DFT results

- Sc4Rh2PdCu (space group R-3m): r²SCAN mean ε2 over 800–2500 nm (interband only, no Drude term) 30